## rock-salt zirconium nitride
DFT (r2SCAN) results
electronic DOS in a window of about ±0.2 eV centered on the Fermi energy: 0.326 states/eV per atom
avg. Fermi velocity v<sub>F</sub>: 10.40 10⁵ m/s

## AsBi<sub>4</sub>IO<sub>4</sub> in C2/m, #12, +0.75% uniaxial deformation along [100]
DFT-PBEsol results
cell volume per atom: 20 Å³ per atom

## MgGeN2 in R3m
DFT-PBE results
cell volume per atom: 12 Å³ per atom

## Cr6PGe5 in R32
SevenNet-l3i5 (machine-learned potential) results
remark: doubtful: it relaxed to a cell whose proportions differ from the given one's by over 8%
cell volume per atom: 14 Å³ per atom